Task: estimate the HSE06 + transition-state theory with r²SCAN prefactors result for interstitial H in amorphous In-Zn oxide (In:Zn = 1:2) (156-atom sample no. 5) (remark: a learned potential made the glass; the activation energy is too high, to judge by measurements).
Answer: activation energy of diffusion for the defect in the +1 charge state, 100–400 °C 1.32 eV and log₁₀(D₀ / cm² s⁻¹) for charge state +1, 100–400 °C -0.5

Q: What does HSE06 + transition-state theory with r²SCAN prefactors give for an O vacancy in amorphous In-Ga-Zn oxide (In:Ga:Zn = 3:1:2) (168-atom sample no. 5) (remark: a learned potential made the glass; not checked against measurements; the highest saddle's energy is only estimated)?
A: The activation energy of diffusion for the defect in the +2 charge state, 100–400 °C is 1.01 eV and the log₁₀(D₀ / cm² s⁻¹) for charge state +2, 100–400 °C is -1.6.